Computed values

r2SCAN + dilute-defect thermodynamics with r2SCAN vibrations gives Va_{Al} in Ni5Al3 (Cmmm, #65) (m2m site (multiplicity 4), a shorter than b) (remark: this method missed its lab check on diffusion in compounds) a log10 ceq (per lattice site) at 400 °C, stoichiometric composition of -14.6, a lg cd at thermal equilibrium, 400 °C, +0.2 at.% Al off stoichiometry, cd per lattice site of -15.3 and a lg cd at thermal equilibrium, 400 °C, +0.2 at.% Ni off stoichiometry, cd per lattice site of -13.8.
PBEsol + dilute-defect thermodynamics with r2SCAN vibrations gives Ti_Si antisite paired with an Si interstitial in TiSi2 (Cmcm, #63) (most stable configuration found) (remark: not checked against measurements) a log10 ceq (per lattice site) at 400 °C, stoichiometric composition of -39.4, a lg cd at thermal equilibrium, 400 °C, +0.2 at.% Si off stoichiometry, cd per lattice site of -44.8 and a lg cd at thermal equilibrium, 400 °C, +0.2 at.% Ti off stoichiometry, cd per lattice site of -31.0.
PBEsol + dilute-defect thermodynamics with r2SCAN vibrations gives Ca_{Al} in Al2Ca (Fd-3m, #227) (remark: not checked against measurements) a log10 ceq (per lattice site) at 400 °C, stoichiometric composition of -9.8, a lg cd at thermal equilibrium, 400 °C, +0.2 at.% Al off stoichiometry, cd per lattice site of -16.3 and a lg cd at thermal equilibrium, 400 °C, +0.2 at.% Ca off stoichiometry, cd per lattice site of -2.7.
r2SCAN + dilute-defect thermodynamics with r2SCAN vibrations predicts that Ru vacancy in Ru2Al3 (I4/mmm) (remark: this method missed its lab check on diffusion in compounds; uses lower magnetic states in which it wasn't relaxed) has a log10 ceq (per lattice site) at 400 °C, stoichiometric composition of -15.3, a lg cd at thermal equilibrium, 400 °C, +0.2 at.% Al off stoichiometry, cd per lattice site of -8.4 and a lg cd at thermal equilibrium, 400 °C, +0.2 at.% Ru off stoichiometry, cd per lattice site of -22.3.
RPBE + dilute-defect thermodynamics with r2SCAN vibrations predicts that Cu_{Al} in CuAl (C2/m, #12) (site symmetry m, multiplicity 4, lowest of such forms found, monoclinic angle β = 125°) (remark: not checked against measurements) has a log10 ceq (per lattice site) at 400 °C, stoichiometric composition of -5.1, a lg cd at thermal equilibrium, 400 °C, +0.2 at.% Al off stoichiometry, cd per lattice site of -5.7 and a lg cd at thermal equilibrium, 400 °C, +0.2 at.% Cu off stoichiometry, cd per lattice site of -4.5.
r2SCAN + dilute-defect thermodynamics with r2SCAN vibrations predicts that Al_{Cu} in CuAl2 (I4/mcm, #140) (remark: not checked against measurements) has a log10 ceq (per lattice site) at 400 °C, stoichiometric composition of -4.8, a lg cd at thermal equilibrium, 400 °C, +0.2 at.% Al off stoichiometry, cd per lattice site of -2.7 and a lg cd at thermal equilibrium, 400 °C, +0.2 at.% Cu off stoichiometry, cd per lattice site of -6.8.
r2SCAN + dilute-defect thermodynamics with r2SCAN vibrations predicts that Si_{i} in RhSi (P213, #198) (Si-Si split interstitial on the Si site, lowest-energy configuration found) (remark: not checked against measurements) has a log10 ceq (per lattice site) at 400 °C, stoichiometric composition of -37.7, a lg cd at thermal equilibrium, 400 °C, +0.2 at.% Rh off stoichiometry, cd per lattice site of -43.1 and a lg cd at thermal equilibrium, 400 °C, +0.2 at.% Si off stoichiometry, cd per lattice site of -32.2.
PBEsol + dilute-defect thermodynamics with r2SCAN vibrations predicts that Va_{Al} in AuAl2 (Fm-3m, #225) (remark: the same calculation in r2SCAN missed its lab check on diffusion in compounds) has a log10 ceq (per lattice site) at 400 °C, stoichiometric composition of -11.6, a lg cd at thermal equilibrium, 400 °C, +0.2 at.% Al off stoichiometry, cd per lattice site of -13.8 and a lg cd at thermal equilibrium, 400 °C, +0.2 at.% Au off stoichiometry, cd per lattice site of -9.3.